r2SCAN+U gives LiMg2F5 (C2/m) a heat of formation of -3.6 eV per atom.
r2SCAN predicts that Tl2BiInS4 (Imma) has a heat of formation of -0.5 eV per atom.
r2SCAN+rVV10 predicts that Ni4Bi13I6 (Immm) has a heat of formation of -0.2 eV per atom.
r2SCAN predicts that RbZn(NO2)3 (R3) has a heat of formation of -0.7 eV per atom.